Calculated properties

Ag5Cu2 in C2/m
functional: EAM (force field)
lowest optical phonon frequency at Γ (imaginary shown as negative): 67.28 1/cm

Sc4AsTe3 in I4/mmm
functional: PET-MAD-S 1.6 (machine-learned potential)
lowest optical phonon frequency at Γ (imaginary shown as negative): 50.26 1/cm

FeNi4Al in C2/m
functional: EAM (force field)
lowest optical phonon frequency at Γ (imaginary shown as negative): 111.5 1/cm

LaNi2In in P6_3/mmc
functional: DFT (PBEsol)
lowest optical phonon frequency at Γ (imaginary shown as negative): 56.54 1/cm